Simulation summary

Crystal  System  Theory  Remark  Highest occupied level of the slab (before the step, relative to vacuum) [eV]  Lowest unoccupied level of the slab (before the step, relative to vacuum) [eV]  Highest occupied level of the slab (after the step, with any gaseous product gone, relative to vacuum) [eV]  Lowest unoccupied level of the slab (after the step, with any gaseous product gone, relative to vacuum) [eV]
a-SiO2 slab with a surface OH concentration of 4.1 per nm²  reaction O-H* + O-SnI3* → (O)2SnI2* + HI (later ligand exchange; following O-H* + SnI4 → O-SnI3* + HI; the grafted Sn is bonded to one O of the surface), 1.45 nm² supercell  r²SCAN+rVV10  one patch of a glass that a learned potential made  -7.32  -4.28  -7.43  -4.04